Simulation summary

* polar orthorhombic (Pca21) ZrO2 with Ce on 9.38% of the cation sites, stress-free, one quasi-random Zr29Ce3O64 cell, single domain, axis 1 the long one and 3 along the polarization as counted from fluorite: r2SCAN+rVV10 (remark: not checked against measurements) elastic constant C11 356 GPa, elastic constant C22 379 GPa, elastic constant C33 368 GPa, elastic constant C23 131 GPa, elastic constant C13 114 GPa, elastic constant C12 144 GPa
* Cl-covered Ge(001)-2×1, reaction H2(g) + Cl* → H* + HCl(g) (exchange with a surface group; the two bonds swap partners) at a surface Ge atom, 2.56 nm² cell: HSE06-D3(BJ)//r2SCAN+rVV10 (remark: not checked against measurements) adsorption energy before reaction (negative if bound) -0.05 eV, overall reaction energy, from separated reactants to separated products 0.52 eV, reaction energy excluding product desorption (separated reactants to adsorbed products) 0.39 eV, E_des of the gaseous product 0.13 eV
* alpha-quartz silica in P3_221, trigonal, interstitial Ir, net spin 1 μB at charge +2 and 2 μB at charge +1, in a metastable form at charge +1: HSE06 hybrid DFT (remark: a lower electronic state was found; such energies were too low in their lab check) E_em^vert (e⁻ capture, initial q = +2) 3.22 eV, Franck-Condon photoionization energy for electron release from charge +1 6.75 eV, vertical photoluminescence energy for hole capture at charge +1 1.07 eV, vertical optical ionization energy, hole to the valence band, initial charge state +2 4.60 eV
* the reaction CHCHCHCC* → CHCHCH* + C2* on Al-terminated θ-CuAl2(001): r2SCAN+rVV10//rev-vdW-DF2 (remark: not checked against measurements) surface reaction energy ΔE, each adsorbate in its own cell 0.49 eV
* orthorhombic Rh2Si in Pnma, orthorhombic, native Si interstitial, Si-Si dumbbell on Si's site, lowest such form found: r2SCAN + dilute-defect thermodynamics with r2SCAN vibrations (remark: not checked against measurements) base-10 logarithm of the equilibrium number of defects per lattice site at 400 °C in the stoichiometric compound -28.1, log10 of the equilibrium defect concentration per lattice site at 400 °C with 0.2 at.% excess Rh -33.4, log10 of the equilibrium defect concentration per lattice site at 400 °C with 0.2 at.% excess Si -17.7
* amorphous TiO2 with 4.1 OH per nm², bis(cyclopentadienyl)dihydridomolybdenum adsorbed, 1.46 nm² cell: transition-state theory on r2SCAN+rVV10 (remark: not checked against measurements; one patch of a glass that a learned potential made) Arrhenius desorption activation energy of the intact molecule at 250 °C 1.21 eV, base-10 logarithm of the Arrhenius A factor for non-dissociative desorption in s⁻¹ at 250 °C 17.2, log10(k_des/s⁻¹) for molecular desorption at 150 °C 2.9, log10(k_des/s⁻¹) for molecular desorption at 250 °C 5.6, log10(k_des/s⁻¹) for molecular desorption at 350 °C 7.5, log10(k_des/s⁻¹) for molecular desorption at 450 °C 8.8
* hexagonal pentatitanium trisilicide (Ti5Si3) in P6_3/mcm, hexagonal, 0.2 at.% excess Si: r2SCAN + transition-state theory with r2SCAN vibrations (remark: this method missed its lab check on diffusion in compounds; a lower path may exist) Arrhenius activation energy of the basal-plane mass-transport diffusion coefficient of complete formula units (not a tracer coefficient) at 300 °C 4.88 eV, log10[D_f.u. (cm² s⁻¹)] for net mass transport, not tracer diffusion, at 100 °C, ⊥ c -66.9, log10[D_f.u. (cm² s⁻¹)] for net mass transport, not tracer diffusion, at 300 °C, ⊥ c -43.8, log10[D_f.u. (cm² s⁻¹)] for net mass transport, not tracer diffusion, at 400 °C, ⊥ c -37.5, pre-exponential factor of the net-transport (non-tracer) diffusion coefficient of whole formula units in the basal plane 0.1 cm²/s, ΔV* of the net-transport diffusivity of whole formula units (not tracer), in the basal plane 1.29 atomic volumes
* Zn–Xe pair (neutral atoms, isolated), lowest electronic state found, head-on collision, by centre-of-mass energy: scalar-relativistic LDA (remark: not checked against measurements) r_min at 1 eV 2.432 Å, r_min at 3 eV 2.094 Å, r_min at 10 eV 1.734 Å, r_min at 30 eV 1.431 Å, r_min at 100 eV 1.126 Å, r_min at 300 eV 0.886 Å
* CClBr2⁺ + Br + 2e⁻ channel in electron ionization of gaseous CClBr3: B2GP-PLYP-D3(BJ)//ωB97X-D3(BJ) (remark: this method's mean absolute error is over its lab check's limit) reaction threshold energy from thermochemistry at 0 K 10.05 eV
* gas-phase dissociative ionization e⁻ + MoCp(allyl) → MoCp + allyl⁺ + 2 e⁻: ωB97M-V//ωB97X-D3(BJ) (remark: not checked against measurements; a ground state's spin is unsure) reaction threshold energy from thermochemistry at 0 K 11.77 eV
* gaseous BCl2(OSiH3), name: dichloro(siloxy)borane: r2SCAN-D4//ωB97X-D3(BJ) (remark: not checked against measurements; the ion is at best metastable) adiabatic EA 0.21 eV, vertical photodetachment energy of the anion 1.81 eV
* reaction Ti(CH3CH(CH3)OH)(CH3CH(CH3)O)3(NH)* → Ti(CH3CH(CH3)O)3(NH)* + CH3CH(CH3)OH* on N/Ti-terminated TiN(100): RPBE//rev-vdW-DF2 E_TS − E_IS, with the adsorbed reactant as initial state 0.13 eV
* bare (001) face of TiSi2 in the C54 structure (Strukturbericht notation), reaction Hf(NMe2)4 → Hf(NMe2)3* + NMe2* (Hf(NMe2)4 = tetrakis(dimethylamido)hafnium) at a full inhibitor layer of pyridine (bound by pyridine → C5H4N* + H*; 3.8 per nm²), 1.57 nm² cell: rev-vdW-DF2//r2SCAN+rVV10 (remark: not checked against measurements; an unconfirmed saddle; the inhibitors move aside, over an unknown barrier; the slab has a lower form) saddle-point energy relative to the isolated reactants 2.13 eV, activation barrier relative to the adsorbed state 2.73 eV, E_TS(inhibited) − E_TS(uninhibited), each at its best site 4.74 eV
* orthorhombic nickel monosilicide (NiSi) in Pnma, orthorhombic, Pd-on-Si substitution: r2SCAN + defect scattering theory (remark: not checked against measurements) Tr(Δρ_0)/(3c) (c → 0) 12.4 μΩ cm per at.%, specific residual resistivity along the a axis (dilute limit) 9.20 μΩ cm per at.%, dρ_0,b/dc (c → 0) 12.5 μΩ cm per at.%, c-axis residual resistivity per atomic percent in the dilute limit 15.6 μΩ cm per at.%
* H-covered GaN(0001), reaction CH3(g) + H* → CH4(g) (abstraction by a radical) at a surface Ga atom, H on three top atoms in four, 1.05 nm² cell: RPBE//r2SCAN+rVV10 (remark: not checked against measurements) adsorption energy before reaction (negative if bound) -0.36 eV, overall reaction energy, from separated reactants to separated products -1.34 eV, reaction energy excluding product desorption (separated reactants to adsorbed products) -1.14 eV, E_des of the gaseous product -0.20 eV
* bare NiAl(110), reaction Hf(NMe2)4 → Hf(NMe2)3* + NMe2* (Hf(NMe2)4 = tetrakis(dimethylamido)hafnium), 0.92 nm² cell: r2SCAN+rVV10 (remark: this method missed its lab check on barriers; crowded by its periodic images; the saddle may be that of another motion) activation barrier relative to the adsorbed state 0.68 eV, saddle-point energy relative to the isolated reactants -1.76 eV
* short-circuited Ru(0001)/Hf0.5Zr0.5O2(111)/Ru(0001) capacitor with a polar Pca2_1 film, 6 cation planes thick, ordered alloy, hcp Ru strained to fit the film, abrupt single-domain model, polarization counted from cubic fluorite, with 1/2 O removed for each outermost cation at its top interface, polarized away from the top interface: RPBE on r2SCAN+rVV10 geometries (remark: the same calculation in HSE06 missed its lab check) conduction-band offset from the electrode Fermi level (P away from the interface) 1.42 eV, electron SBH at the interface on the head side of the polarization vector 1.78 eV, hole Schottky barrier height with polarization pointing away from the interface 2.69 eV, p-type Schottky barrier with polarisation pointing towards the interface 2.33 eV
* TiO2:Al (rutile, 2 Al_Ti + 1 V_O in 16 f.u.), lowest arrangement found, (110) film strained 50% of the way to the lattice of SnO2, space group Cm, the ideal rutile cell's axes a ≤ b: r2SCAN+rVV10 (remark: not checked against measurements; the rutile cell can't hold a distortion that may lower it; for one orientation of the dopants; undoped rutile TiO2 comes out much too soft; includes local shifts around the defects) average Ti polar off-centering along a 0.036 Å, mean polar displacement Δ_Ti along b 0.036 Å, mean Ti polar displacement ⟨u_c⟩ 0.089 Å
* initially clean m-ZrO2(-111) after O → 2 Cl exchange at 5.3 O sites per nm², reaction O(surface) + 2 HCl(g) → 2 Cl(surface) + H2O(g), 1.33 nm² cell: r2SCAN+rVV10 (remark: not checked against measurements; a rebuilt layer, which a real surface needn't reach) average ΔE of reaction over the coverage range from zero to the present coverage -1.16 eV, incremental reaction energy, averaged from 3.0 per nm² up to this coverage -0.23 eV
* gas-phase ion-pair dissociation e⁻ + SnBr3 → SnBr2⁺ + Br⁻ + e⁻: r2SCAN-D4//ωB97X-D3(BJ) (remark: not checked against measurements) reaction threshold energy from thermochemistry at 0 K 7.67 eV
* Mg at the Σ17 (410)[001] symmetric tilt grain boundary in fcc Cu, substituting for Cu, 3.79 solute atoms per nm²: LAK + Landauer transport (remark: the same calculation in r2SCAN missed its lab check on pure metals' clean boundaries; may not be converged) solute contribution to the specific grain boundary resistance 0.007 fΩ m², specific resistance 0.140 fΩ m², mean electron reflectivity 13.7 %, area-normalised Landauer conductance, G/A 0.9772 ×10¹⁵ S/m²
* amorphous In-Ga-Zn oxide (In:Ga:Zn = 1:3:6), O atom (bonded to 1 Ga and 3 Zn; 2.95 Å from the defect) at an O vacancy (charge 0; the missing O was bonded to 1 In and 2 Zn; nearest metals Zn at 1.6 Å, Zn at 1.7 Å, In at 1.9 Å, Zn at 3.0 Å and Zn at 3.0 Å): LAK on r2SCAN geometries (remark: such values missed their lab check; a learned potential made the glass) ¹⁷O NMR quadrupolar coupling parameter C_Q 1.95 MHz
* O–Cu pair (neutral atoms, isolated), lowest electronic state found, head-on collision, by centre-of-mass energy: scalar-relativistic ωB97M-V (remark: not checked against measurements) r_min at 1 eV 1.320 Å, r_min at 3 eV 1.262 Å, r_min at 10 eV 1.140 Å, r_min at 30 eV 0.973 Å, r_min at 100 eV 0.751 Å, r_min at 300 eV 0.559 Å
* pseudomorphic Al0.25Ga0.75N/GaN(0001), Ga atom (bonded to 4 N at 1.93 to 1.95 Å; 2.4 Å from the defect's centre; 6.1 Å into the GaN from the interface at the Ga face (0001) of GaN) at interstitial H (charge +1; 5.4 Å into the GaN from the interface at the N face (000-1) of GaN) in a stack: HSE06 ΔSCF (remark: atoms' shifts narrowly missed their lab check; one small model of the interface; the alloy is an ordered stand-in) Ga 2p BE shift (reference: mean line position inside defect-free GaN) 0.42 eV